Simulation summary

free-standing HfO$_{2}$ slab (parent phase: monoclinic P21/c, orientation: (001), cation layers: 6), 2×1 cell, bare, 1 Y_Hf + 1 H_i per 53 Å² cell, dopants in the second cation layer
functional: r2SCAN+rVV10
remark: this method missed its lab check; includes a move of the H to the surface
ΔE$_{seg}$ of Y from the middle of the slab (favorable if < 0): -1.106 eV per Y

free-standing ZrO$_{2}$ slab (parent phase: monoclinic P21/c, orientation: ($\bar{1}$11), cation layers: 6), each face with 2 H$_{2}$O taken up, 2 Y-for-Zr substitution plus 1 O vacancy per 44 Å² cell, subsurface dopants in the second cation layer
functional: LDA on r2SCAN+rVV10 geometries
remark: the same calculation in r2SCAN+rVV10 missed its lab check
ΔE$_{seg}$ of Y from the middle of the slab (favorable if < 0): -0.229 eV per Y